compound & symmetry & functional & remark & energy of mixing from Pb4SSe2Te and Sn4SSe2Te in the Pmmm structure [meV/atom] \\
\hline
orthorhombic Sn$_3$PbSSe$_2$Te & Pmmm, No. 47 & LAK & doubtful: the cell and its end members may not have kept one structure & -5.372 \\